Computed values

With DFT-HSE06, we obtain for NiZr3Hf3Sb2 [P-62m] a density of electronic states g(E) within roughly 0.2 eV on either side of the Fermi level of 0.471 states/eV per atom.

Calculations on NiPtCo2 [Amm2] (-1.5% biaxial strain in the (100) plane) with DFT-r2SCAN (remark: doubtful: the average over energy may be far from the value at the Fermi level itself, and can even change the other way) yield a density of electronic states g(E) within roughly 0.2 eV on either side of the Fermi level of 0.803 states/eV per atom and a spin polarization near the Fermi level of -66.17 %.